DFT results

MS-PBEl run on Ta3NbW2 [P4/mmm] finished: formation energy = -0.06 eV per atom
N12 run on CdIr2Y2 [Immm] finished: formation energy = -0.61 eV per atom
MS0 run on Ag2SrGeS3Se [P1] finished: formation energy = -0.78 eV per atom
DFT (PBEsol) run on RuMoNbTi [F-43m] finished: formation energy = -0.35 eV per atom
DFT (r2SCAN) run on AlVO4 [F-43m] finished: formation energy = -2.82 eV per atom
PBEsol+D3(BJ) run on InAl5P4Bi2 [P3m1] (remark: doubtful: it includes the strain energy of another functional's geometry) finished: formation energy = -0.14 eV per atom
DFT (r2SCAN) run on Sr6SSe3Te2 [C2/m] finished: formation energy = -2.25 eV per atom
hybrid DFT (HSE06) run on Ag3HfF7 [Cm] finished: formation energy = -2.42 eV per atom